formula  space group  system  theory  electronic density of states near the Fermi level (within about 0.2 eV) [states/eV per atom]
TiVCN  P4/mmm  (110) surface, 10.4 Å film  r2SCAN+rVV10  0.584
α-Sc  -  (0001) surface, 5.1 Å film  PBEsol  2.982
NiCuIn  P3m1, No. 156  (11-20) surface, 4.2 Å film  LDA  0.689
WC-type MoN  P-6m2  (11-20) surface, 8.6 Å film  PBEsol  0.607